Simulation summary

| formula | symmetry | method | bulk modulus [GPa] | measured |
|---|---|---|---|---|
| cubic manganese (Mn) | Im-3m | r2SCAN meta-GGA | 306 | Mn (α, I-43m): bulk modulus 120 GPa |
| cubic ruthenium (Ru) | Fm-3m | PBE+rVV10L | 320 | Ru (hcp, P63/mmc): bulk modulus 320.8 GPa |